Calculated properties

Formula, Case, Theory, Remark, Energy relative to the unstrained cell [meV/atom], "Uniaxial stress, positive in tension [GPa]"
3R-WS2, +1% uniaxial strain along [1-100], GFN1-xTB (tight binding), doubtful: it relaxed to a cell whose proportions differ from the given one's by over 8%, 1.023, 1.914